| Formula | Symmetry | Functional | Distance to the next valence band of its spin [eV] |
|---|---|---|---|
| Tl₂Hg₂UI₆ | C2/m | r²SCAN+rVV10 | 0.06 |